Calculated properties

Calculations on neutral interstitial Ag in Ca2AgZn5 in No. 11 (32-atom host supercell, chemical potentials taken from the elemental phases) with DFT-LDA (remark: doubtful: it includes the strain energy of another functional's geometry) yield a formation energy of -0.06 eV.
With GGA-PBEsol, we obtain for the (111) surface of Ca2RuH6 in Fm-3m (12.3 Å film) an ionization potential of 4.02 eV.
With r2SCAN+SOC, we obtain for Mg6In2Ga(10-10) in No. 189 (film thickness 6.9 Å) (remark: doubtful: it includes the strain energy of another functional's geometry) a surface energy of 0.67 J/m2.
Calculations on a Fe-for-Pt substitution in YbPt3 in No. 221 (on 1 of 24 sublattice sites) with r²SCAN (remark: doubtful: it includes the strain energy of another functional's geometry) yield a substitution energy of 0.80 eV.
With GGA-PBEsol, we obtain for InGa3AsSb3(11-20) in No. 160 (film thickness 4.3 Å) a computed smallest direct gap of 1.331 eV.
Calculations on MgZnSiGeP4 in No. 82 with SCAN+rVV10 yield a hole mass (harmonic mean over directions) of 0.348 m_e and an energy of mixing from MgZnSi2P4 and MgZnGe2P4 in the I-4 structure of 1.579 meV/atom.
Calculations on Mn2ZrWO8(0 1 0) in No. 65 (film thickness 3.5 Å) with r²SCAN (remark: not the ground state) yield an ionization potential of 7.40 eV.
Calculations on PbClI(1 0 0) in No. 129 (film thickness 11.8 Å) with r2SCAN+rVV10 yield a surface energy of 0.28 J/m2.
With WC, we obtain for Pd5Au2Zn2 in No. 12 a computed band gap of 0.00 eV.
Calculations on the (001) surface of MgAl2GeO6 in C2/c (10.0 Å film) with HSE yield a computed band gap of 4.45 eV.
Calculations on Ti3NbC2N2 in No. 160 with GGA-PBEsol yield a volume of 9.9 Å³/atom.
Calculations on Y5AgZn2 in No. 69 with DFT-LDA yield a density of states within about 0.4 eV of the Fermi level of 1.203 states/eV per atom.
With HLE17, we obtain for a neutral vacant Cs site in Cs2SbOF5 in No. 107 (calculated in a cell of 36 atoms) a net spin moment of the cell of 1.031 μB and a largest spin moment on one atom of 0.277 μB.
With HSE, we obtain for VTe4(1 0 0) in No. 124 (film thickness 19.1 Å) a computed band gap of 0.00 eV.
Calculations on the (001) surface of Al2V2O7 in C2/c (14.5 Å film) with GGA-PBEsol yield a largest spin moment on one atom of 1.000 μB.
Calculations on Nb2W(0 0 1) in No. 139 (film thickness 19.4 Å) with HSE yield a density of states within about 0.2 eV of the Fermi level of 0.754 states/eV per atom.
With N12, we obtain for ZnCdHg6S4Te2Se2 in No. 8 a formation energy of -0.20 eV/atom.
With DFT-LDA, we obtain for the (010) surface of CdTe in Pbca (9.2 Å film) an electron affinity of 4.14 eV. Experiment gives CdTe (cubic, F-43m) an electron affinity of 4.28 eV.
Calculations on RbCrCl3(1 1 0) in No. 15 (film thickness 12.0 Å) with r²SCAN (remark: not the ground state) yield an electron affinity of 2.80 eV.
With r2SCAN+rVV10, we obtain for MgLu2TiO6(11-20) in No. 148 (film thickness 8.1 Å) an ionization potential of 6.41 eV.
Calculations on Mg6PtAg2 in No. 164 with HSE yield a density of states within about 0.2 eV of the Fermi level of 0.246 states/eV per atom.
With MACE-MPA-0+D3(BJ) (machine-learned potential), we obtain for Sr2PdO4 in No. 55 a lowest optical phonon at the zone centre (negative if imaginary) of 66.30 cm⁻¹.
With AM05, we obtain for a neutral vacant Ag site in Ca4AuAgN2 in No. 6 (32-atom host supercell, chemical potentials taken from the elemental phases) (remark: doubtful: it includes the strain energy of another functional's geometry) a formation energy of 0.25 eV.
Calculations on a neutral vacant N site (next to 3 Hf and 3 Zr) in HfZr3Sn2N2 in No. 156 (calculated in a cell of 32 atoms) with GGA-PBEsol yield a density of states within about 0.4 eV of the Fermi level of 0.502 states/eV per atom.